formula & space group & case & functional & calculated band gap E$_{g}$ [eV] & experimental value \\
\hline
HfTe2 & P63mc & on the lattice of TiTe2 & HSE06 & 0.00 & - \\
YLuV$_{2}$O$_{8}$ & #82 & at the lattice parameters of LuInV$_{2}$O$_{8}$ & HSE06 & 4.46 & - \\
MoRu$_{4}$Co & #146 & +1.6% biaxial strain parallel to (0001), zero out-of-plane strain & LDA & 0.00 & - \\
2H-ScCuO$_{2}$ & #194 & - & DD-r2SCANH & 4.10 & ScCuO2 (phase not stated): optical gap 3.3 eV \\
Rh$_{2}$Sn$_{3}$Pb & #42 & at 3 gigapascals & LDA & 0.00 & - \\
KAg$_{2}$YCl$_{6}$ & #148 & - & MS2 & 3.53 & - \\
VSiC2 & Pmn21 & - & PBEsol & 0.00 & - \\
CaVBr5Cl & P1 & - & HSE06 & 1.65 & - \\